First-principles data

r2SCAN+rVV10 predicts that Bi2Se3O10(11-1)/InAs(110) has a separation work of 0.44 J/m^2, a shortest nearest-neighbour distance across the interface of 1.77 Å and an interfacial dipole shift of 0.62 eV.

r2SCAN with HSE06 band edges predicts that a RuSi electrode on amorphous ZrO2 (remark: a learned potential made the glass; doubtful) has a hole barrier height of 3.723 eV.

r2SCAN+rVV10 with HSE06 band edges gives BaAgP(0001) grown on CaCd2As2(0001) a valence band lineup (BaAgP measured from CaCd2As2) of 1.04 eV and a conduction band lineup (BaAgP measured from CaCd2As2) of 0.87 eV.

r2SCAN with HSE06 band edges predicts that GaN(0001) contacted by YNi (remark: this method failed its lab check) has an electron barrier height of 0.78 eV and a hole barrier height of 2.37 eV.